DFT results

Compound	Space group	System	Theory	Remark	Result
tetragonal double perovskite barium yttrium tantalate	-	(100)-oriented surface, 5.9 Å film	HSE06	-	mean NN distance 2.068 Å; distance between the top and bottom atomic planes of the slab 4.955 Å; closest atom–atom distance 1.836 Å
Pb6SnSe7	C2/m	neutral Pb_Se center (site 1 of 4), 42-atom cell, from the pure elements	PBEsol	-	formation energy 2.79 eV
ScNbRuRh	F-43m	neutral Nb_Rh center, 32-atom cell, from the pure elements	PBEsol	-	formation energy 0.77 eV
In6Ga2TeSe7	Cm	free-standing 2D crystal, 2 layers	r2SCAN+D3(BJ)	doubtful	VBM depth below vacuum 5.61 eV
TiPd4Au3	C2/m	Ni_Au center (next to 4 Au and 8 Pd), 1 in 12	r2SCAN	-	a-axis lattice constant 5.684 Å; b-axis length 5.684 Å; cell length c 8.247 Å; mean distance between the dopant and its 12 nearest neighbours 2.804 Å; volumetric strain based on volume per atom -1.293 %
Ba3Cu2O5	Immm	-	MACE-MPA-0 (machine-learned potential)	-	shear modulus (VRH average) 44.93 GPa; Hill Young's modulus E_H 115.0 GPa; Voigt-Reuss-Hill Poisson ratio ν_VRH 0.280; longitudinal sound velocity v_l (polycrystalline) 4.893 km s⁻¹; aggregate shear-wave velocity V_S 2.706 km s⁻¹; Debye characteristic temperature from elastic data 350.8 K
ScIn2N3	Immm	(010)-oriented surface, 4.6 Å film	SCAN+rVV10	-	EA 3.47 eV
CuZnP2O7	C2	F_O center (site 1 of 4), 1 in 28	r2SCAN+rVV10	doubtful: it includes the strain energy of another functional's geometry	energy of substitution 0.79 eV
CoPd	-	(0001) film, about 8 Å thick ({111} on the underlying cubic axes), with Ag for the outermost Pd	PBEsol+SOC	-	density of states within about 0.2 eV of the Fermi energy 0.629 states/eV per atom; largest on-site spin moment 1.712 Bohr magnetons; max. abs. orbital moment on a single atom 0.100 Bohr magnetons
K2SrZn2S4	C2/m	-	PBEsol+D3(BJ)	doubtful: it includes the strain energy of another functional's geometry	formation energy from the elements -1.46 eV per atom
Ni6ZnSn	P-6m2	Ag_Ni center (site 2 of 2), 1 in 18	HSE06	doubtful: the cells may be in different spin or electronic states, so their differences needn't come from the stated change	density of states within about 0.4 eV of the Fermi energy 0.256 states/eV per atom; spin polarisation of the electronic states near the Fermi level -10.35 %; total spin magnetic moment of the cell 12.47 Bohr magnetons; largest on-site spin moment 0.938 Bohr magnetons
NaScPb2O6	R3	neutral O vacancy (site 1 of 2), 30-atom cell	HSE06	-	calculated largest eigenvalue gap in the neighborhood of the Fermi level 1.149 eV; calculated energy gap between occupied and unoccupied states 1.149 eV
MgMn2O8	P-3m1	free-standing 2D crystal, 3 layers	r2SCAN+rVV10	-	cleaving energy 0.37 J/m^2
BaPdI4O12	P1	F_O center (site 4 of 12), 8.33% F	r2SCAN	-	total spin magnetic moment of the cell 1 Bohr magnetons
Pb4S3Se	Pmmm	Cl_Se center, 1 in 4	HSE06	-	calculated largest eigenvalue gap in the neighborhood of the Fermi level 0.671 eV; calculated energy gap between occupied and unoccupied states 0.000 eV
In3Ga5Se5S3	P3m1	neutral S-on-Se antisite (site 2 of 5), 64-atom cell	rVV10	-	calculated largest eigenvalue gap in the neighborhood of the Fermi level 0.287 eV; calculated energy gap between occupied and unoccupied states 0.287 eV
CdHg3BeSTe4	Pm	-	r2SCAN+SOC	doubtful: it includes the strain energy of another functional's geometry	mixing enthalpy with respect to R3m Cd4BeSTe4 and R3m Hg4BeSTe4 6.790 meV per atom
Fe2CoB2	P4/mbm	-	PET-OMat-S (machine-learned potential)	-	shear modulus (VRH average) 119.6 GPa; Hill Young's modulus E_H 306.5 GPa; single-crystal elastic constant C11 369.1 GPa; single-crystal elastic constant C12 129.5 GPa; single-crystal elastic constant C13 202.4 GPa; single-crystal elastic constant C33 298.3 GPa
Ag2Ga3Al6	R-3m	Hg_Ga center (site 1 of 2), 1 in 12	PBEsol	-	energy of substitution 0.34 eV
TaRuP	Pnma	neutral V_Ta center, 24-atom cell, from the pure elements	PBEsol	-	formation energy 2.66 eV
SrRuP	P4/nmm	(100) surface, 10.0 Å film	r2SCAN	-	γ_surf 1.21 J/m^2
FeAsSe	P2_1/c	-	r2SCAN	-	atomic volume 15.7 Å³/atom
Lu4Te3S2O2	C2	-	r2SCAN	-	formation energy from the elements -2.21 eV per atom
Sc6In2O	Fm-3m	neutral O vacancy, 36-atom cell, from the pure elements	HSE06	doubtful: it includes the strain energy of another functional's geometry	formation energy 6.07 eV
Mg2CoAs2O8	P-1	-	PBEsol	-	net magnetization 0.23 Bohr magnetons per atom
In2Ga4N5As	P3	neutral In_i center, 36-atom cell, from the pure elements	MACE-MPA-0 (machine-learned potential)	-	formation energy 5.30 eV
Ba2SiSe3S	P2_1	-	HSE06	-	atomic volume 30.0 Å³/atom
NaBi3O4Br2	Amm2	-	HSE06	-	calculated direct gap E_g,dir 3.849 eV
Zr2PdGe2	P4/mbm	(100)-oriented surface, 6.6 Å film	r2SCAN+D3(BJ)-ATM	-	γ_surf 2.01 J/m^2
CdHgZn2Se4	Pmm2	Li_Hg center, 1 in 4	HSE06	-	calculated largest eigenvalue gap in the neighborhood of the Fermi level 1.565 eV; calculated energy gap between occupied and unoccupied states 0.000 eV
AlAsS4	I-4	-	HSE06	-	calculated E_g 2.90 eV
LaCr6S8	R-3	Se substituting for S (3-fold site), 1 in 16	r2SCAN	-	density of states within about 0.4 eV of the Fermi energy 0.407 states/eV per atom